First-principles data

We ran r2SCAN on AlFe (space group Pm3̄m, No. 221) and found that its formation energy is -0.11 eV per atom. In the lab, it shows a formation enthalpy of -51.04 kJ/mol (298 K). When S₅SeTi₃ (space group Cm, No. 8) is calculated with LDA (remark: doubtful: it includes the strain energy of another functional's geometry), the formation energy is -1.39 eV per atom. When CaCu₂ScSn₂ (space group P3̄m1, No. 164) is calculated with HSE06, the formation energy is -0.55 eV per atom. When Se₄Sr (space group Cmmm, No. 65) is calculated with MACE-MPA-0 (machine-learned potential), the formation energy is -0.71 eV per atom. We ran r2SCAN on B₂C₂Sr (space group I4/mcm, No. 140) and found that its formation energy is -0.42 eV per atom. When C₂MoSiW₂ (space group Amm2, No. 38) is calculated with MACE-MPA-0 (machine-learned potential), the formation energy is 0.03 eV per atom. When MoNb₂S₈Zr (space group P3m1, No. 156) is calculated with optPBE-vdW (remark: doubtful), the formation energy is -1.20 eV per atom. We ran optPBE-vdW on BeSnPAs (space group I212121) and found that its formation energy is -0.23 eV per atom.